{"compound": "KBrCl₆", "space_group": "C2/m", "system": "under +1.5% shear between [100] and [010]", "method": "LAK", "theoretical min. direct gap [eV]": 2.477}
{"compound": "Si₄H₈N₂S₂", "space_group": "C2/c", "method": "GW (G0W0 from r²SCAN)", "theoretical min. direct gap [eV]": 5.555}